First-principles data

Ge migration by the vacancy mechanism in fcc Ir in Fm-3m (path: the lowest for long-range travel, on Ir's site, paired with a vacancy of Ir) was studied in DFT (r2SCAN) (remark: the same calculation in PBEsol missed its lab check), where its lowest principal component of the activation elastic dipole tensor, transition state minus the orientation average of the ground state (positive if the crystal expands) equals 0.9 eV, its middle eigenvalue of ΔP = P_saddle − ⟨P_ground state⟩, with ⟨ ⟩ the average over orientations (positive for lattice expansion) equals 3.4 eV and its largest principal value of the saddle-point elastic dipole tensor relative to the orientationally averaged ground-state dipole tensor (positive for lattice expansion) equals 15.4 eV. Within hybrid DFT (HSE06), Ti(i) diffusion in Si (silicon) (path: the lowest for long-range travel, charge 0) (remark: an unconfirmed saddle; the same calculation in r2SCAN missed its lab check) is found to have a lowest principal component of the activation elastic dipole tensor, transition state minus the orientation average of the ground state (positive if the crystal expands) of -0.1 eV, a middle eigenvalue of ΔP = P_saddle − ⟨P_ground state⟩, with ⟨ ⟩ the average over orientations (positive for lattice expansion) of 3.5 eV and a largest principal value of the saddle-point elastic dipole tensor relative to the orientationally averaged ground-state dipole tensor (positive for lattice expansion) of 15.5 eV. F migration by the vacancy mechanism in alpha-quartz GeO2 in P3121 (path: the lowest for long-range travel, on O's site, paired with a vacancy of O, charge +1) was studied in hybrid DFT (HSE06) (remark: a rival form or path lies close; not checked against measurements), where its lowest principal component of the activation elastic dipole tensor, transition state minus the orientation average of the ground state (positive if the crystal expands) equals -8.7 eV, its middle eigenvalue of ΔP = P_saddle − ⟨P_ground state⟩, with ⟨ ⟩ the average over orientations (positive for lattice expansion) equals -0.8 eV and its largest principal value of the saddle-point elastic dipole tensor relative to the orientationally averaged ground-state dipole tensor (positive for lattice expansion) equals 1.0 eV. Co migration by the interstitial mechanism in monoclinic HfO2 in P21/c (path: the lowest for long-range travel along one line, charge +2) was studied in DFT (PBEsol) (remark: a change of spin could lower the barrier; a rival form or path lies close; the supercell may bias an open shell's anisotropy; not checked against measurements), where its lowest principal component of the activation elastic dipole tensor, transition state minus the orientation average of the ground state (positive if the crystal expands) equals -0.6 eV, its middle eigenvalue of ΔP = P_saddle − ⟨P_ground state⟩, with ⟨ ⟩ the average over orientations (positive for lattice expansion) equals 8.4 eV and its largest principal value of the saddle-point elastic dipole tensor relative to the orientationally averaged ground-state dipole tensor (positive for lattice expansion) equals 16.2 eV. H(i) diffusion in beta-silicon nitride (path: the lowest for long-range travel along one line, charge +1) was studied in DFT (r2SCAN) (remark: not checked against measurements), where its lowest principal component of the activation elastic dipole tensor, transition state minus the orientation average of the ground state (positive if the crystal expands) equals -9.0 eV, its middle eigenvalue of ΔP = P_saddle − ⟨P_ground state⟩, with ⟨ ⟩ the average over orientations (positive for lattice expansion) equals -1.9 eV and its largest principal value of the saddle-point elastic dipole tensor relative to the orientationally averaged ground-state dipole tensor (positive for lattice expansion) equals 6.5 eV. K(i) diffusion in HfZrO4 (HZO) in Pc (an ordered alloy, path: the lowest for long-range travel along one line, charge +1) was studied in DFT (r2SCAN) (remark: a rival form or path lies close; not checked against measurements), where its lowest principal component of the activation elastic dipole tensor, transition state minus the orientation average of the ground state (positive if the crystal expands) equals -17.1 eV, its middle eigenvalue of ΔP = P_saddle − ⟨P_ground state⟩, with ⟨ ⟩ the average over orientations (positive for lattice expansion) equals 7.7 eV and its largest principal value of the saddle-point elastic dipole tensor relative to the orientationally averaged ground-state dipole tensor (positive for lattice expansion) equals 16.2 eV. Within DFT (PBEsol), Cu(i) diffusion in zircon (ZrSiO4) (path: the lowest for long-range travel along one line, charge +1) (remark: not checked against measurements) is found to have a lowest principal component of the activation elastic dipole tensor, transition state minus the orientation average of the ground state (positive if the crystal expands) of -0.2 eV, a middle eigenvalue of ΔP = P_saddle − ⟨P_ground state⟩, with ⟨ ⟩ the average over orientations (positive for lattice expansion) of 0.6 eV and a largest principal value of the saddle-point elastic dipole tensor relative to the orientationally averaged ground-state dipole tensor (positive for lattice expansion) of 0.8 eV. O(i) diffusion in zinc-blende ZnS (path: the lowest for long-range travel, charge 0) was studied in hybrid DFT (HSE06) (remark: not checked against measurements), where its lowest principal component of the activation elastic dipole tensor, transition state minus the orientation average of the ground state (positive if the crystal expands) equals -1.5 eV, its middle eigenvalue of ΔP = P_saddle − ⟨P_ground state⟩, with ⟨ ⟩ the average over orientations (positive for lattice expansion) equals -0.7 eV and its largest principal value of the saddle-point elastic dipole tensor relative to the orientationally averaged ground-state dipole tensor (positive for lattice expansion) equals 1.9 eV. S(i) diffusion in corundum (alumina) (path: the lowest for long-range travel, charge +2) was studied in DFT (r2SCAN) (remark: a rival form or path lies close; not checked against measurements), where its lowest principal component of the activation elastic dipole tensor, transition state minus the orientation average of the ground state (positive if the crystal expands) equals -9.7 eV, its middle eigenvalue of ΔP = P_saddle − ⟨P_ground state⟩, with ⟨ ⟩ the average over orientations (positive for lattice expansion) equals -1.5 eV and its largest principal value of the saddle-point elastic dipole tensor relative to the orientationally averaged ground-state dipole tensor (positive for lattice expansion) equals 24.8 eV. Within DFT (r2SCAN), P(i) diffusion in GaN (gallium nitride) (path: the lowest for long-range travel within one plane, charge +3) (remark: not checked against measurements) is found to have a lowest principal component of the activation elastic dipole tensor, transition state minus the orientation average of the ground state (positive if the crystal expands) of -16.1 eV, a middle eigenvalue of ΔP = P_saddle − ⟨P_ground state⟩, with ⟨ ⟩ the average over orientations (positive for lattice expansion) of 5.3 eV and a largest principal value of the saddle-point elastic dipole tensor relative to the orientationally averaged ground-state dipole tensor (positive for lattice expansion) of 18.9 eV. Within DFT (PBEsol), C migration by the interstitial mechanism in wurtzite AlN in P63mc (path: the lowest for long-range travel within one plane, charge +2) (remark: a rival form or path lies close; not checked against measurements) is found to have a lowest principal component of the activation elastic dipole tensor, transition state minus the orientation average of the ground state (positive if the crystal expands) of -13.0 eV, a middle eigenvalue of ΔP = P_saddle − ⟨P_ground state⟩, with ⟨ ⟩ the average over orientations (positive for lattice expansion) of -2.4 eV and a largest principal value of the saddle-point elastic dipole tensor relative to the orientationally averaged ground-state dipole tensor (positive for lattice expansion) of -0.6 eV. Within hybrid DFT (HSE06), Zn(i) diffusion in 3C-silicon carbide (path: the lowest for long-range travel, charge +2) (remark: not checked against measurements) is found to have a lowest principal component of the activation elastic dipole tensor, transition state minus the orientation average of the ground state (positive if the crystal expands) of -7.6 eV, a middle eigenvalue of ΔP = P_saddle − ⟨P_ground state⟩, with ⟨ ⟩ the average over orientations (positive for lattice expansion) of 6.2 eV and a largest principal value of the saddle-point elastic dipole tensor relative to the orientationally averaged ground-state dipole tensor (positive for lattice expansion) of 6.2 eV. Mn migration by the vacancy mechanism in Rh in Fm-3m (path: the lowest for long-range travel, on Rh's site, paired with a vacancy of Rh) was studied in DFT (PBEsol) (remark: a rival form or path lies close; this method missed its lab check), where its lowest principal component of the activation elastic dipole tensor, transition state minus the orientation average of the ground state (positive if the crystal expands) equals -0.4 eV, its middle eigenvalue of ΔP = P_saddle − ⟨P_ground state⟩, with ⟨ ⟩ the average over orientations (positive for lattice expansion) equals 0.1 eV and its largest principal value of the saddle-point elastic dipole tensor relative to the orientationally averaged ground-state dipole tensor (positive for lattice expansion) equals 10.8 eV. The magnesium–vacancy pair moving on the lanthanum sublattice in hexagonal lanthanum oxide (path: the lowest for long-range travel within one plane, charge -4) was studied in DD-r2SCAN (remark: the pair may not be bound; a rival form or path lies close; not checked against measurements), where its lowest principal component of the activation elastic dipole tensor, transition state minus the orientation average of the ground state (positive if the crystal expands) equals -6.8 eV, its middle eigenvalue of ΔP = P_saddle − ⟨P_ground state⟩, with ⟨ ⟩ the average over orientations (positive for lattice expansion) equals -1.3 eV and its largest principal value of the saddle-point elastic dipole tensor relative to the orientationally averaged ground-state dipole tensor (positive for lattice expansion) equals 11.0 eV. The calcium–vacancy pair moving on the zinc sublattice in ZnO (zinc oxide) (path: the lowest for long-range travel within one plane, charge -2) was studied in DFT (r2SCAN) (remark: a rival form or path lies close; not checked against measurements), where its lowest principal component of the activation elastic dipole tensor, transition state minus the orientation average of the ground state (positive if the crystal expands) equals -3.5 eV, its middle eigenvalue of ΔP = P_saddle − ⟨P_ground state⟩, with ⟨ ⟩ the average over orientations (positive for lattice expansion) equals -1.6 eV and its largest principal value of the saddle-point elastic dipole tensor relative to the orientationally averaged ground-state dipole tensor (positive for lattice expansion) equals 8.5 eV. Within DFT (PBEsol), Cl(i) diffusion in β-gallium oxide (path: the lowest for long-range travel along one line, charge -1) (remark: a rival form or path lies close; not checked against measurements) is found to have a lowest principal component of the activation elastic dipole tensor, transition state minus the orientation average of the ground state (positive if the crystal expands) of -3.7 eV, a middle eigenvalue of ΔP = P_saddle − ⟨P_ground state⟩, with ⟨ ⟩ the average over orientations (positive for lattice expansion) of -1.4 eV and a largest principal value of the saddle-point elastic dipole tensor relative to the orientationally averaged ground-state dipole tensor (positive for lattice expansion) of 6.1 eV.